{"compound": "(101)-oriented α-cristobalite SiO2 with 4.9 single surface silanol groups per square nanometer", "system": "etch step (*O)3SiF + HCl(g) + NH3(g) → (*O)2SiClF + *OH + NH3(g) (HCl breaking the Si-O back bond, with NH3 as the proton's relay), simulation box with 1.63 nm² in-plane area", "method": "HSE06-D3(BJ)//r2SCAN+rVV10 with a CCSD(T) cluster correction", "remark": "not checked against measurements; a proton is already shared or passed in the adsorbed state", "co-adsorption energy of both molecules before reaction (negative if bound) [eV]": -1.82}